DFT results

formula, system, functional, remark, equilibrium trap charge state with E_F at E_v of Ge [e], equilibrium charge state at E_F = E_C in Ge [e]
near-interface H interstitial in SiO2/Ge(001), "host a-SiO2, depth from interface 2: 1.0 Å, bonded neighbors: 1 O at q = +1, 1 Ge at q = -1", HISS, one site in one model; shallow levels aren't counted; its rebonding leaves an atom further out short of a bond; its depth differs with its charge, 1, -1